The (110) surface of Y4IrAg3 (P4/mmm) (7.4 Å film) was studied in HSE06, where its computed band gap Eg equals 0.00 eV. A (110)-oriented surface of tetragonal NiZnAl₄ (#141) (10.2 Å thick layer) was studied in LDA, where its computed band gap Eg equals 0.00 eV. A (010)-oriented surface of monoclinic Pd₅Zn₆ (#12) (12.8 Å thick layer) was studied in SOGGA, where its computed band gap Eg equals 0.00 eV. Within LDA, orthorhombic AlGaTe₅ (#36) is found to have a computed band gap Eg of 0.78 eV.